Calculated properties

orthorhombic NiCoFeV in Pmmm, no. 47, same cell size and shape as VFeCoAg | PBEsol+DMFT | computed band gap Eg: 0.00 eV
monoclinic NbHfMgC in P2/m, no. 10 | r²SCAN | computed band gap Eg: 0.00 eV